First-principles data

Sc2Mn3Fe (space group P6_3/mmc) / SOGGA / net magnetic moment 0.24 μB/atom
UPt (space group Cmcm), +3.6% isotropic strain within the (001) plane / LDA (remark: doubtful: a label or description may not fit the structure that was computed) / net magnetic moment 0.16 μB/atom; vs experiment: unstrained UPt (CrB type, Cmcm): saturation moment per atom 0.1 μB (approximate, magnetization)
Fe2Co5Ni (space group I4/mmm), -3% uniaxial deformation along [001], cell otherwise fixed / PBEsol / net magnetic moment 1.63 μB/atom
FeCo7 (space group Pmmm) / r2SCAN / net magnetic moment 1.92 μB/atom
HgFeC4N4S4 (space group I-4) / r2SCAN / net magnetic moment 0.29 μB/atom
Fe7Ni (space group Pmmm), -2.25% isotropic strain within the (001) plane / r2SCAN+rVV10 / net magnetic moment 2.45 μB/atom
CoCu3 (space group Cmcm), parallel spins / PBEsol (remark: doubtful) / net magnetic moment 0.36 μB/atom
FeIrZn4 (space group C2/m) / PBEsol / net magnetic moment 0.00 μB/atom
FePt2Ni (space group P2/m) / AM05 / net magnetic moment 1.08 μB/atom
Zr5Mn4Ru (space group P4/mmm), on the lattice of Nb5Mn4Ru / LDA (remark: doubtful) / net magnetic moment 0.00 μB/atom
Fe14AlSn (space group Cmmm) / PBEsol / net magnetic moment 1.85 μB/atom
CrRu3 (space group Pm-3m), cell parameters taken from CrCo3 / PBEsol / net magnetic moment 0.00 μB/atom
U2CoS5 (space group C2/c), +3% isotropic strain within the (001) plane / PBEsol / net magnetic moment 0.60 μB/atom
CrWN2 (space group Cm), -2.25% biaxial strain in (001), no Poisson relaxation / TM / net magnetic moment 0.00 μB/atom
FeNi (space group R-3m) / r2SCAN / net magnetic moment 1.74 μB/atom; vs experiment: Fe0.5Ni0.5 (alloy, Fm-3m): saturation moment per atom 1.56 μB (single crystal, 300 K, disordered, volume magnetization)
Bi2RuAlO6 (space group R-3m), cell parameters taken from Bi2RuFeO6 / PBEsol / net magnetic moment 0.10 μB/atom